| Formula | Space group | Case | Theory | Remark | Result |
|---|---|---|---|---|---|
| wurtzite InN | P63mc | (10-10) surface, 15.5 Å film | DFT (PBE) | - | mean distance to the nearest neighbour 2.143 Å; distance between the film's outermost nuclei 13.45 Å; shortest distance between two atoms 2.060 Å |
| IrAsI | P3m1 | sheet, 4 layers | PBE+D3(BJ) | - | mean distance to the nearest neighbour 2.560 Å; mean spacing of the layers 5.380 Å |
| hexagonal close-packed Ni | - | (0001) slab, 12.1 Å thick | DFT (PBEsol) | - | mean distance to the nearest neighbour 2.436 Å; distance between the film's outermost nuclei 9.992 Å; shortest distance between two atoms 2.431 Å |
| CdMg₄S₅ | I-4m2 | (100) slab, 6.0 Å thick | DFT (PBEsol) | - | mean distance to the nearest neighbour 2.403 Å; distance between the film's outermost nuclei 4.401 Å; shortest distance between two atoms 2.365 Å |
| InTe-II | - | (001) slab, 12.6 Å thick | DFT (PBE) | - | mean distance to the nearest neighbour 3.065 Å; distance between the film's outermost nuclei 10.11 Å; shortest distance between two atoms 3.035 Å |
| Au₂Sc₃CsTe₆ | C2/m | (110) slab, 12.0 Å thick | DFT-LDA | - | mean distance to the nearest neighbour 2.802 Å; distance between the film's outermost nuclei 12.20 Å; shortest distance between two atoms 2.580 Å |
| ReIrLi₂O₆ | R-3 | (11-20) slab, 5.1 Å thick | DFT (PBE) | - | mean distance to the nearest neighbour 1.869 Å; distance between the film's outermost nuclei 4.996 Å; shortest distance between two atoms 1.757 Å |
| Hg₂Na | - | (10-10) slab, t ≈ 14 Å, outermost Hg atoms replaced with Ag | DFT (PBE) | - | mean distance to the nearest neighbour 3.009 Å; height between the outermost atoms 11.48 Å; distance from a replaced site to the nearest atom of the rest of the film 2.803 Å |
| CrOCl | Pmmn | sheet, 2 layers | rev-vdW-DF2 | - | mean distance to the nearest neighbour 2.091 Å; height between the outermost atoms 12.86 Å; mean spacing of the layers 7.773 Å |
| Zr₂HfN₃ | P-3m1 | (10-10) slab, 11.1 Å thick | DFT (PBEsol) | - | mean distance to the nearest neighbour 2.164 Å; distance between the film's outermost nuclei 9.809 Å; shortest distance between two atoms 2.017 Å |
| In₅P₃As₂ | R3m | (11-20) slab, 6.3 Å thick | DFT (PBEsol) | - | mean distance to the nearest neighbour 2.550 Å; distance between the film's outermost nuclei 4.849 Å; shortest distance between two atoms 2.511 Å |
| Bi₃AlGa₂ | I-4m2 | (100) slab, 4.5 Å thick | DFT (PBEsol) | - | mean distance to the nearest neighbour 2.709 Å; distance between the film's outermost nuclei 3.103 Å; shortest distance between two atoms 2.702 Å |
| TaAs₂ | C2/m | (001) slab, 20.2 Å thick | DFT (PBEsol) | - | mean distance to the nearest neighbour 2.576 Å; distance between the film's outermost nuclei 18.63 Å; shortest distance between two atoms 2.442 Å |
| Ga₂In₃P₃As₂ | Imm2 | (010) slab, 4.0 Å thick | DFT-LDA | - | mean distance to the nearest neighbour 2.393 Å; distance between the film's outermost nuclei 3.277 Å; shortest distance between two atoms 2.265 Å |
| SiO₂ | I-4 | (110) slab, 18.8 Å thick | DFT (PBE) | - | mean distance to the nearest neighbour 1.622 Å; distance between the film's outermost nuclei 18.18 Å; shortest distance between two atoms 1.533 Å |
| Ga2BAs3 | P3m1 | (11-20) surface, 5.8 Å film | r2SCAN meta-GGA | - | mean distance to the nearest neighbour 2.246 Å; distance between the film's outermost nuclei 4.543 Å; shortest distance between two atoms 2.029 Å |
| VNbO₅ | Cm | (010) slab, 7.4 Å thick | r2SCAN meta-GGA | - | mean distance to the nearest neighbour 1.726 Å; distance between the film's outermost nuclei 6.322 Å; shortest distance between two atoms 1.594 Å |
| tetragonal scheelite KO₄I | - | (001) slab, 6.5 Å thick | DFT (PBE) | - | mean distance to the nearest neighbour 1.976 Å; distance between the film's outermost nuclei 5.240 Å; shortest distance between two atoms 1.794 Å |
| palladosilicide (Pd₂Si) | - | (10-10) slab, 11.3 Å thick | DFT (PBE) | - | mean distance to the nearest neighbour 2.435 Å; distance between the film's outermost nuclei 9.743 Å; shortest distance between two atoms 2.379 Å |
| CoCuGaAs | Pmn21 | (010) surface, 5.8 Å film | DFT (PBE) | - | mean distance to the nearest neighbour 2.429 Å; distance between the film's outermost nuclei 5.150 Å; shortest distance between two atoms 2.263 Å |
| TiO2(B) | C2/m | (110) surface, 3.6 Å film | DFT (PBEsol) | - | mean distance to the nearest neighbour 1.817 Å; distance between the film's outermost nuclei 2.944 Å; shortest distance between two atoms 1.784 Å |
| ZrHfSi₂ | P2₁/m | (010) slab, 3.8 Å thick | DFT (PBE) | - | mean distance to the nearest neighbour 2.577 Å; distance between the film's outermost nuclei 2.136 Å; shortest distance between two atoms 2.433 Å |
| NiCu5 | Cmmm | (010) surface, 5.3 Å film | DFT (PBEsol) | - | mean distance to the nearest neighbour 2.462 Å; distance between the film's outermost nuclei 3.433 Å; shortest distance between two atoms 2.462 Å |
| WGeSi | Cmcm | (001) slab, 11.5 Å thick | DFT (PBEsol) | - | mean distance to the nearest neighbour 2.561 Å; distance between the film's outermost nuclei 9.706 Å; shortest distance between two atoms 2.502 Å |
| FeTeS | Pmn2₁ | (100) slab, 5.4 Å thick | DFT (PBEsol) | doubtful | mean distance to the nearest neighbour 2.189 Å; distance between the film's outermost nuclei 3.851 Å; shortest distance between two atoms 2.045 Å |
| PdNiGeSi | Pmn21 | (100) surface, 10.3 Å film | DFT (PBEsol) | - | mean distance to the nearest neighbour 2.331 Å; distance between the film's outermost nuclei 8.692 Å; shortest distance between two atoms 2.272 Å |
| Sn₂CuAu | P-3m1 | (10-10) slab, 11.0 Å thick | DFT (PBEsol) | - | mean distance to the nearest neighbour 2.643 Å; distance between the film's outermost nuclei 9.398 Å; shortest distance between two atoms 2.612 Å |
| TaN | - | (10-10) slab, t ≈ 8 Å, outermost Ta atoms replaced with Nb | DFT (PBEsol) | - | mean distance to the nearest neighbour 2.077 Å; height between the outermost atoms 5.598 Å; distance from a replaced site to the nearest atom of the rest of the film 2.060 Å |
| ScSn3 | P63/mmc | (0001) surface, 11.3 Å film | r2SCAN meta-GGA | - | mean distance to the nearest neighbour 3.118 Å; distance between the film's outermost nuclei 8.629 Å; shortest distance between two atoms 3.095 Å |
| Al₂Mg | Cmmm | (010) slab, 6.3 Å thick | DFT (PBE) | - | mean distance to the nearest neighbour 2.877 Å; distance between the film's outermost nuclei 4.500 Å; shortest distance between two atoms 2.827 Å |
| HfSc₂SrGe₂ | I4mm | (100) slab, 8.5 Å thick | DFT (PBE) | - | mean distance to the nearest neighbour 2.821 Å; distance between the film's outermost nuclei 7.620 Å; shortest distance between two atoms 2.704 Å |
| AlB₃P₄ | - | atomically thin sheet | DFT (PBEsol) | - | mean distance to the nearest neighbour 1.914 Å; height between the outermost atoms 0.000 Å; lattice constant a 6.784 Å; mean distance from B to its 3 nearest neighbours 1.897 Å; mean distance from Al to its 3 nearest neighbours 2.158 Å |